First-principles data

crystal  system  functional  remark  momentum transfer cross-section σmt at a collision energy of 100 eV [Å²]  momentum transfer cross-section σmt at a collision energy of 300 eV [Å²]  momentum transfer cross-section σmt at a collision energy of 1000 eV [Å²]  momentum transfer cross-section σmt at a collision energy of 3000 eV [Å²]
isolated neutral Lu–Re diatomic system  lowest-lying state found, classical elastic scattering, repulsive part of the interaction, vs. relative kinetic energy  scalar-relativistic ωB97M-V  not checked against measurements  4.95  3.39  2.08  1.25
isolated neutral Lu–Lu atom pair  lowest-lying state found, classical elastic scattering, repulsive part of the interaction, vs. relative kinetic energy  scalar-relativistic PBE0  not checked against measurements  5.08  3.37  2.05  1.22